First-principles data

C1 Nb1 (space group P63/mmc), neutral C vacancy (V_C) (site 1 of 2), 48-site supercell by HSEsol → density of states within about 0.4 eV of the Fermi level 0.329 states/eV per atom
Al3 Cu2 Hf1 Ni1 Sc2 (space group Cm) by r2SCAN → density of states within about 0.4 eV of the Fermi level 0.493 states/eV per atom
C3 Ta2 Ti1 V3 (space group P3m1), W-for-vanadium substitution (W_V) (site 1 of 3), 1 in every 12 substituted by rMS-RPBEl → density of states within about 0.4 eV of the Fermi level 0.564 states/eV per atom
Au4SnSiSb2 (space group Imma) by r2SCAN-L → density of states within about 0.4 eV of the Fermi level 0.413 states/eV per atom
B4 Cr1 Fe2 Mg1 (space group Pmmm), C-for-B substitution (C_B) (3-fold site), 1 in every 16 substituted by HSEsol → density of states within about 0.4 eV of the Fermi level 0.201 states/eV per atom, spin polarisation near the Fermi level -19.38 %, net spin moment of the cell 25.98 μB, largest spin moment on one atom 2.494 μB
Ca1 Cu1 La1 Pd1 (space group Pm) by PBEsol → density of states within about 0.4 eV of the Fermi level 0.678 states/eV per atom, shear modulus (Hill average) 21.15 GPa, Young's modulus (Hill average) 56.34 GPa, Poisson's ratio (Hill average) 0.332, longitudinal speed of sound in a polycrystal 3.695 km/s, transverse speed of sound in a polycrystal 1.855 km/s
Al7 Cu1 (space group Fm-3m), neutral Al vacancy (V_Al) (next to 10 Al and 2 Cu), 64-site supercell by r2SCAN+D3(BJ)-ATM → density of states within about 0.4 eV of the Fermi level 0.365 states/eV per atom
Al15 Ge1 Ti8 (space group C2) by vdW-DF3-opt1 → density of states within about 0.4 eV of the Fermi level 0.478 states/eV per atom
Ag2Cu3In (space group P3m1), neutral Cu vacancy (site 3 of 6), 48-atom cell by SG4 → density of states within about 0.4 eV of the Fermi level 0.325 states/eV per atom
Mo2P3 (space group C2/m) by PBEsol → density of states within about 0.4 eV of the Fermi level 0.399 states/eV per atom
Te4 Ti5 (space group I4/m), S-for-Te substitution (S_Te), 1 in every 12 substituted by PBEsol → density of states within about 0.4 eV of the Fermi level 0.815 states/eV per atom
Ir1 V7 (space group I4/mmm) by mBEEF → density of states within about 0.4 eV of the Fermi level 0.991 states/eV per atom
Ti4O5 (space group I4/m), H substituting for O (4-fold site), 1 in 20 by r2SCAN → density of states within about 0.4 eV of the Fermi level 0.485 states/eV per atom
Al1 Ga4 Rh1 (space group I4/mcm), Fe-for-Al substitution (Fe_Al), doped with 25% iron by HISS → density of states within about 0.4 eV of the Fermi level 0.292 states/eV per atom, spin polarisation near the Fermi level 7.27 %, net spin moment of the cell 2.61 μB, largest spin moment on one atom 3.268 μB
S7 Se1 Ta3 W1 (space group Cm), neutral S self-interstitial (S_i), 36-site supercell by HISS → density of states within about 0.4 eV of the Fermi level 0.398 states/eV per atom
C1 Ge4 Si4 Sn1 (space group I-4m2) by SOGGA → density of states within about 0.4 eV of the Fermi level 0.169 states/eV per atom
Cu1 Ta1 Ti1 (space group P4/nmm), neutral C interstitial (C_i), 24-site supercell by vdW-DF2 → density of states within about 0.4 eV of the Fermi level 0.856 states/eV per atom
Ta2NbRu4Co5 (space group Pm), neutral Ru vacancy (next to 6 Co, 1 Nb, 2 Ru and 3 Ta), 24-atom cell by r2SCAN → density of states within about 0.4 eV of the Fermi level 1.044 states/eV per atom
C6 Nb5 Ti1 (space group C2/m) by BEEF-vdW → density of states within about 0.4 eV of the Fermi level 0.348 states/eV per atom
Cr2 Mo3 N2 Pd2 W1 (space group Fmmm) by OFR2 → density of states within about 0.4 eV of the Fermi level 0.899 states/eV per atom, spin polarisation near the Fermi level 7.24 %, largest spin moment on one atom 2.009 μB
Al1 Pd1 Ti1 (space group P63/mmc) by HISS → density of states within about 0.4 eV of the Fermi level 0.471 states/eV per atom
Pt2Pd5Al (space group Pbam), neutral Pt vacancy, 32-atom cell by SCAN+rVV10 → density of states within about 0.4 eV of the Fermi level 0.964 states/eV per atom
Fe1 Ga1 Ir1 (space group P-62m), neutral Fe vacancy (V_Fe), 27-site supercell by r2SCAN+rVV10 → density of states within about 0.4 eV of the Fermi level 0.414 states/eV per atom, spin polarisation near the Fermi level -15.23 %, net spin moment of the cell 27.42 μB, largest spin moment on one atom 3.268 μB
In1 N1 Ni3 (space group Pm-3m) by SCAN+rVV10 → density of states within about 0.4 eV of the Fermi level 0.374 states/eV per atom
Ba2 Ca1 O6 Ru1 (space group I4/m) by r2SCAN (remark: not the ground state) → density of states within about 0.4 eV of the Fermi level 0.339 states/eV per atom, spin polarisation near the Fermi level 97.12 %, largest spin moment on one atom 1.399 μB
Fe1 K4 O12 Os1 Ru2 (space group R3m) by PBEsol (remark: doubtful) → density of states within about 0.4 eV of the Fermi level 0.381 states/eV per atom, spin polarisation near the Fermi level -9.85 %, largest spin moment on one atom 3.625 μB, energy of mixing from K2FeRuO6 and K2OsRuO6 in the R-3m structure -39.20 meV/atom
Hf1 Pt1 Te8 Zr2 (space group P3m1), neutral Te vacancy (V_Te) (site 3 of 8), 36-site supercell by rVV10 → density of states within about 0.4 eV of the Fermi level 0.440 states/eV per atom
In3SbTe2 (space group C2/c) by PBEsol → density of states within about 0.4 eV of the Fermi level 0.316 states/eV per atom
Bi2Te3-type In2Te3 by LDA → density of states within about 0.4 eV of the Fermi level 0.393 states/eV per atom
HfTiN2 (space group P63/mmc), neutral Ti-on-Hf antisite, 32-atom cell by HSE06 → density of states within about 0.4 eV of the Fermi level 0.096 states/eV per atom
MnP-type WP (space group Pnma), Bi-for-P substitution (Bi_P), 1 in every 16 substituted by HSE12s+SOC → density of states within about 0.4 eV of the Fermi level 0.363 states/eV per atom
As1 Ba1 Ni1 P1 V1 (space group C2221) by PBEsol → density of states within about 0.4 eV of the Fermi level 0.550 states/eV per atom, spin polarisation near the Fermi level 34.16 %, largest spin moment on one atom 1.019 μB, energy of mixing from BaVNiP2 and BaVNiAs2 in the I-4m2 structure 2.550 meV/atom